First-principles data

Cs₂NaErF₆ [Fm3̄m, #225]; r2SCAN0 (remark: 4f moments left out); total magnetic moment per atom 0.00 Bohr magnetons per atom
ReB [Cmcm, #63]; r2SCAN; total magnetic moment per atom 0.00 Bohr magnetons per atom
CuGe2N3 [Imm2]; r2SCAN; total magnetic moment per atom 0.00 Bohr magnetons per atom
SrAu₄In₄ [P4/nbm, #125]; r2SCAN; calculated band gap Eg 0.00 eV
Li₂Al [Cmcm, #63]; PBE; average volume per atom 16.4 Å^3/atom
Cs₃CoCl₅ [I4/mcm, #140]; r2SCAN+U+rVV10; formation energy from the elements -1.93 eV/atom
LiCaBi [Pnma, #62]; PBE; total magnetic moment per atom 0.00 Bohr magnetons per atom
Cr5O6F6 [C2/m]; r2SCAN+U; formation energy from the elements -2.50 eV/atom
LaAsS [Pnma, #62]; r2SCAN; average volume per atom 24.0 Å^3/atom
Ac₂HfSe₄S [Pbam, #55]; r2SCAN+rVV10; density 7.72 g/cm³; E_compound − E_competing phases 8 meV atom⁻¹; E_coh 5.66 eV/atom
CoTi2O5 [Cmcm]; PBE; formation energy from the elements -2.46 eV/atom
Cs₂Ni₃S₄ [Fmmm, #69]; PBE; total magnetic moment per atom 0.00 Bohr magnetons per atom
V₂Cl₅F [Fdd2, #43]; r2SCAN; total magnetic moment per atom 0.00 Bohr magnetons per atom
PN2H [C2]; PBE; density 1.72 g/cm³; E_coh 4.39 eV/atom
La₃Ir₅Si [P3̄m1, #164]; PBE; formation energy from the elements -0.77 eV/atom
HfZr₃O₆Te₂ [P4mm, #99]; r2SCAN+rVV10; formation energy from the elements -3.09 eV/atom